Q: What does r2SCAN give for the hafnium iridium germanide HfIrGe (#62)?
A: The absorption cross section per unit volume of a small sphere in water from 400 to 700 nm is 11 μm²/μm³ and the absorption cross section per unit volume of a small sphere in water from 700 to 1350 nm is 3.5 μm²/μm³.

Q: What does r2SCAN give for intermetallic RhIrAl2 (#123)?
A: The L* (CIELAB colour) is 72, the redness (a*) is 2, the CIELAB b* is 4 and the chroma in the CIE L*a*b* colour space is 5.

Q: What does r2SCAN+U shifted to the HSE06 gap give for the thallium lead nickel fluoride Tl2PbNiF6 (#59)?
A: The optical absorption edge at 1 μm⁻¹ (direct transitions only) is 4.83 eV, the calculated optical absorption onset relative to Eg is 0.17 eV, the optical absorption edge at 10 μm⁻¹ (direct transitions only) is 5.40 eV, the α at 589 nm (direct transitions only) is 0.00 per μm and the ideal solar conversion efficiency of a 0.5 micron thick PV cell without phonon-assisted absorption is 0.0 %.

Q: What does r2SCAN shifted to the HSE06 gap give for CaZr4(PO4)6 (R-3)?
A: The long-wavelength refractive index is 1.66, the clamped-ion dielectric permittivity ε(∞) is 2.74, the optical constant n at 589 nm is 1.67, the birefringence in the long-wavelength limit is 0.008, the optical birefringence at 589 nm is 0.008 and the Abbe number is 49.